DFT results

Zn2MgY [P6_3/mmc, no. 194] / r2SCAN / spectral width of the hyperbolic regime: 0.00 eV / average interband ε₂ between 800 and 2500 nm: 28
Ga6RhCa [P4/mmm, no. 123] / r2SCAN / spectral width of the hyperbolic regime: 0.00 eV / average interband ε₂ between 800 and 2500 nm: 37
AlGa3Ag4Sr2 [P-4m2, no. 115] / r2SCAN / spectral width of the hyperbolic regime: 0.00 eV / average interband ε₂ between 800 and 2500 nm: 34
Zn2Au [Cmcm, no. 63] / r2SCAN / spectral width of the hyperbolic regime: 0.00 eV / average interband ε₂ between 800 and 2500 nm: 25
Ca2Rh2Tl3 [C2/m] / r2SCAN / spectral width of the hyperbolic regime: 0.00 eV / average interband ε₂ between 800 and 2500 nm: 36
Sc3SiTe2 [C2/m] / r2SCAN / spectral width of the hyperbolic regime: 0.04 eV / average interband ε₂ between 800 and 2500 nm: 5.3
NiZnTe [R3m, no. 160] / r²SCAN+rVV10 / spectral width of the hyperbolic regime: 0.25 eV / average interband ε₂ between 800 and 2500 nm: 13
Mo4SiB [P4/mcc, no. 124] / r2SCAN / spectral width of the hyperbolic regime: 0.00 eV / average interband ε₂ between 800 and 2500 nm: 44
Au6Ge2Bi [C2/m] / r2SCAN / spectral width of the hyperbolic regime: 0.00 eV / average interband ε₂ between 800 and 2500 nm: 63
In2ZnSr [Cmcm, no. 63] / r2SCAN / spectral width of the hyperbolic regime: 0.00 eV / average interband ε₂ between 800 and 2500 nm: 29
RhNi2Sc3 [P4/mmm, no. 123] / r2SCAN / spectral width of the hyperbolic regime: 0.00 eV / average interband ε₂ between 800 and 2500 nm: 28
Mg4HfIn7 [P-3m1] / r2SCAN / spectral width of the hyperbolic regime: 0.13 eV / average interband ε₂ between 800 and 2500 nm: 81